First-principles data

HISS gives a film with its surfaces parallel to the (100) planes of Rh1 Ru5 (about 12 Å thick ({10-11} on the underlying hexagonal axes), with Ni for the outermost Ru) a theoretical band-gap energy of 0.00 eV.
N12 predicts that Ga substituting for B in YRh4B4 (space group P42/nmc) (1 in 16) (remark: doubtful: it includes the strain energy of another functional's geometry) has a ΔE_sub of 0.31 eV.
r2SCAN predicts that neutral Au(Sb) in hexagonal Au2 Ga2 Sb1 (space group #194) (30-atom cell) has a density of electronic states g(E) within roughly 0.4 eV on either side of the Fermi level of 0.334 states/eV per atom.
r2SCAN gives Ta4Nb5W (space group Amm2) a density of electronic states g(E) within roughly 0.4 eV on either side of the Fermi level of 1.234 states/eV per atom and an alloy formation enthalpy from the I4/mmm parent compounds Ta2W3 and Ta2Nb3 of 7.05 meV atom⁻¹.
LDA predicts that neutral N(i) in tetragonal Al3 Cu2 Ir1 (space group #123) (24-atom cell, from the pure elements) (remark: doubtful: it includes the strain energy of another functional's geometry) has a defect formation enthalpy ΔH_f of -0.38 eV.
PBEsol gives monoclinic ordered GeS0.4Se0.4Te0.2(010) surface (space group #8) (3.9 Å film) an IP of 4.88 eV.
rev-vdW-DF2 gives Cd substituting for Bi in Bi2O2Se (space group I4/mmm) (1 in 10) (remark: doubtful: it includes the strain energy of another functional's geometry) a ΔE_sub of 1.08 eV.
r2SCAN gives the (110) surface of Nb5Mo (space group P4/mmm) (6.9 Å film) a γ_surf of 2.40 J m-2.
PBEsol gives neutral C(i) in cubic Ni4 Pd1 Ti1 (space group #216) (24-atom cell, from the pure elements) a defect formation enthalpy ΔH_f of 1.69 eV.
vdW-DF-cx gives Br(I) (site 2 of 2) in a sheet of Bi2 I2 S1 Te1 (1 in 12) (remark: doubtful) an electron affinity χ of 4.85 eV.
HSE06 gives B2 VRu (space group #221) a density of electronic states g(E) within roughly 0.4 eV on either side of the Fermi level of 1.175 states/eV per atom.
TASK gives a sheet of Ge2SeTe (space group Pmc21) (1 layer) (remark: doubtful) an electron affinity χ of 2.76 eV.
PBEsol gives F(O) (site 1 of 3) in orthorhombic Ca1 O4 Se1 (space group #64) (1 in 16) a total spin moment per cell of 1 μB and a maximum site-projected spin moment of 0.184 μB.
r2SCAN+D3(BJ)-ATM gives Cd substituting for Ga (site 1 of 4) in InGa4NAs4 (space group R3m) (1 in 16) (remark: doubtful: it includes the strain energy of another functional's geometry) a ΔE_sub of 1.42 eV.
r2SCAN+D3(BJ) predicts that a nanosheet of monoclinic S2 Se4 Sn2 Ti1 (space group #12) (2 layers) has an electron affinity χ of 5.78 eV.
HISS predicts that Ag2GaS3 (space group Cc) has a density of electronic states g(E) within roughly 0.4 eV on either side of the Fermi level of 0.409 states/eV per atom.
PBEsol gives the (100) surface of MgAg2TiS4 (space group I-4) (11.3 Å film) a γ_surf of 0.47 J m-2.
r2SCAN gives cubic Al1 Fe1 Mn1 Mo1 (space group #216) a compression modulus of 250 GPa.
r2SCAN+D4 gives neutral V(Te) (site 2 of 4) in rhombohedral Cd6 Mg1 Se3 Te4 (space group #160) (42-atom cell, from the pure elements) a defect formation enthalpy ΔH_f of 2.82 eV.
HSE06 gives a film with its surfaces parallel to the (111) planes of Al3 Ti1 (about 11 Å thick, with Co for the outermost Al) a theoretical band-gap energy of 0.00 eV.
HSE06 gives a nanosheet of Hf1 S4 Sb1 a work function Φ of 5.91 eV.
HSEsol predicts that tetragonal Fe1 Mg1 Sc2(110) surface (space group #123) (8.8 Å film) has a theoretical band-gap energy of 0.00 eV.
r2SCAN+SOC gives rhombohedral Ga1 La3 Y1 Zn3 (space group #160) a density of electronic states g(E) within roughly 0.4 eV on either side of the Fermi level of 0.868 states/eV per atom.
r2SCAN+SOC predicts that the (001) surface of NbAu2 (space group Cmcm) (4.8 Å film) has a work function Φ of 4.72 eV.